Simulation summary

| formula | space group | case | method | remark | result | lab value |
|---|---|---|---|---|---|---|
| InAlAsBi | Pmm2, #25 | - | DFT-PBEsol | - | volume per atom 29.8 Å³/atom | - |
| Cs2SnBrI5 | I4mm, #107 | - | DFT-PBE | doubtful: it includes the strain energy of another functional's geometry | E_f -1.10 eV atom⁻¹ | - |
| antimony triselenide | Pnma, #62 | +2% (100) biaxial strain | DFT (LDA) | doubtful | average electron effective mass 0.29 m0 | unstrained Sb2Se3 (Pnma): electron mass 2.2 m_e |
| Ni3HgO4 | Pm-3n, #223 | - | PET-OMat-S (machine-learned potential) | - | GH 29.66 GPa; polycrystalline Young's modulus (Hill) 80.64 GPa; elastic constant C11 192.7 GPa; elastic constant C12 47.02 GPa; elastic constant C44 14.58 GPa | - |
| SrPd5 | P6/mmm, #191 | - | PET-OMAD-S (machine-learned potential) | - | lowest zone-center optical phonon frequency (negative if imaginary) 66.04 1/cm | - |
| SbCoNi2O6 | R3, #146 | - | PBE+U | - | computed band gap on the k-point mesh, which may exceed the true gap (0 if below 0.1 eV) 1.67 eV | - |
| NaGe2N3 | Cmc21, #36 | -0.75% uniaxial strain parallel to [010] | DFT-PBE | - | maximum first-shell bond length around germanium 1.895 Å; mean transverse normal strain 0.185 % | - |
| Ru3Nb2N5 | R-3m | - | PET-OMat-S (machine-learned potential) | - | lowest zone-center optical phonon frequency (negative if imaginary) -325.4 1/cm | - |
| SnSi5C6 | P3m1, #156 | - | PET-OMat-S (machine-learned potential) | - | lowest zone-center optical phonon frequency (negative if imaginary) 94.81 1/cm | - |
| TiGeO4 | Pmmm, #47 | - | WC | - | computed direct gap Eg,dir 1.247 eV | - |
| Ta2WMo2 | Fmmm | -1.5% biaxial strain in the (001) plane | DFT-PBEsol | - | unit-cell parameter a 3.127 Å; b-axis length 4.498 Å; lattice constant c 22.76 Å; D_calc 15.30 g/cm^3; nearest-neighbor distance averaged over all atoms 2.713 Å; shortest bond length from W to its first coordination sphere 2.696 Å | - |
| AuAlS2 | P-3m1 | - | DFT (LDA) | - | volume per atom 16.7 Å³/atom | - |
| LaFePS | P4/nmm, #129 | - | WC | - | computed Eg 0.00 eV | - |
| GaAlO3 | R32, #155 | R32-ordered, unlike-pair fraction 88% | MACE-MPA-0 (machine-learned potential) | - | volume per atom 9.3 Å³/atom | - |
| TaNbAsP | Cm, #8 | -1.2% uniaxial strain parallel to [010] | DFT-r2SCAN | - | volume per atom 16.6 Å³/atom | - |
| WVSe4 | P-6m2, #187 | - | DFT (LDA) | doubtful: it includes the strain energy of another functional's geometry | E_f -0.65 eV atom⁻¹ | - |